Formula; Symmetry; System; Functional; Remark; Result
Pt3Ni4; No. 71; (010)-oriented surface, 5.4 Å film; PBEsol+DMFT; -; "highest long-lived on-site d-electron moment in the paramagnetic (PM) phase 0.909 μ_B; max. instantaneous d moment 1.087 μ_B"
Ti5Ru3; No. 123; (110)-oriented surface, 4.3 Å film; HISS; -; calculated bandgap 0.00 eV
TiAl3-type TaPd3; -; point defect Ag_Pd (site 2 of 2), 1 in 27; HLE17; -; DOS within ~0.4 eV of EF 0.531 states/eV per atom
YV4Fe8; No. 139; -; r²SCAN; doubtful; "DOS within ~0.4 eV of EF 0.774 states/eV per atom; near-EF spin polarization 1.63 %; largest atomic spin magnetic moment 2.280 μ_B"
TiV5Pd2; P-4m2; Ta substituting for Ti, 1 in 4; PBEsol; -; DOS within ~0.4 eV of EF 1.228 states/eV per atom
La5Ag4Al; No. 123; -; PET-OMat-S (machine-learned potential); -; min. optical phonon freq. at Γ (imag. as negative) 29.77 cm-1
AgP2VS6; No. 13; freestanding sheet, 2 layers; optB88-vdW; not the ground state; magnetic moment 0.20 μB per atom
Rh6CoPt2; No. 12; -; PBEsol; -; min. optical phonon freq. at Γ (imag. as negative) 121.3 cm-1
NbSiC2; No. 31; point defect V_Nb^{0}, 32-atom cell; PBEsol; -; DOS within ~0.4 eV of EF 0.281 states/eV per atom
Ce2Cu2In; No. 127; -; PBEsol; -; heat of formation -0.19 eV atom⁻¹
Hf3Mn2Fe; No. 123; (101)-oriented surface, 11.8 Å film; r²SCAN; -; WF 3.33 eV
SrPdP; No. 109; -; PBEsol+DMFT; -; "highest long-lived on-site d-electron moment in the paramagnetic (PM) phase 0.020 μ_B; max. instantaneous d moment 0.666 μ_B; mass enhancement factor 1.018"
ordered MoSi0.5Ge1.5; No. 8; -; r²SCAN; -; DOS within ~0.2 eV of EF 0.115 states/eV per atom
MgAu6In; No. 187; point defect V_Au^{0} (site 2 of 2), 24-atom cell; r2SCAN-L; doubtful; DOS within ~0.4 eV of EF 0.348 states/eV per atom
V8Ru; No. 139; (101)-oriented surface, 8.4 Å film; r2SCAN+SOC; -; DOS within ~0.2 eV of EF 1.179 states/eV per atom
ordered Cd0.625Zn0.375Se; No. 156; -; r2SCAN+rVV10; -; "calculated largest energy gap near the Fermi level 1.119 eV; calculated gap between the highest occupied and lowest unoccupied levels 1.119 eV"
ScHfZr2; No. 62; point defect Ta_Zr (site 2 of 2), 1 in 16; r²SCAN; -; "cell length a 5.605 Å; length of lattice vector b 5.077 Å; unit cell dimension c 12.98 Å; mean distance between the dopant and its 12 nearest neighbours 3.157 Å; volumetric strain based on volume per atom -0.937 %"
NiSe; P42/mnm; (101) surface, 9.3 Å film; r²SCAN; -; "average nearest-neighbor distance ⟨dNN⟩ 2.267 Å; slab thickness between the outermost nuclei 7.915 Å; shortest nearest-neighbor distance 2.241 Å"
V2MoMn; No. 225; -; HISS; -; DOS within ~0.4 eV of EF 0.528 states/eV per atom
rhombohedral perovskite potassium niobium oxide; -; point defect H_O, 1 in 21; HSE06; doubtful: it includes the strain energy of another functional's geometry; substitution energy E_sub 4.26 eV
tetragonal potassium tetrahydroborate; -; -; HSE06; -; calculated bandgap 7.42 eV
BaCuCrTe3; No. 11; (010)-oriented surface, 10.5 Å film; PBEsol; -; largest atomic spin magnetic moment 3.120 μ_B
Sc2TiRu3Si3; No. 38; (010)-oriented surface, 5.8 Å film; r²SCAN; -; E_surf 2.33 J/m2
ordered NbW0.5Mo0.5; No. 123; point defect V_Nb^{0}, 32-atom cell, from the pure elements; PET-OMAD-S (machine-learned potential); -; ΔEf 4.61 eV
SrNbO3; No. 167; -; optB88-vdW; doubtful; DOS within ~0.4 eV of EF 0.302 states/eV per atom
Ge3Si5; P2/m; Sb substituting for Si (site 3 of 5), 1 in 20; HSE06; -; substitution energy E_sub 1.03 eV
K4ThO4; No. 12; (010)-oriented surface, 5.6 Å film; SevenNet-0 (machine-learned potential); -; E_surf 0.60 J/m2
La3NiSi3; No. 44; (010)-oriented surface, 4.3 Å film; r²SCAN; -; DOS within ~0.2 eV of EF 0.995 states/eV per atom
SrHOCl; P63mc; Te substituting for Cl, 1 in 8; PBEsol; -; "total spin moment ms of the cell 1 μ_B; largest atomic spin magnetic moment 0.448 μ_B"
PtPd4Cu4; I4/mmm; (001) surface, 5.6 Å film; PBEsol; -; E_surf 1.90 J/m2
Mg3PtAu2; P4/mmm; (101) surface, 9.1 Å film; r²SCAN; -; DOS within ~0.2 eV of EF 0.336 states/eV per atom
Sc2Zr2O7; No. 12; (010)-oriented surface, 8.9 Å film; HSE06; -; calculated bandgap 5.48 eV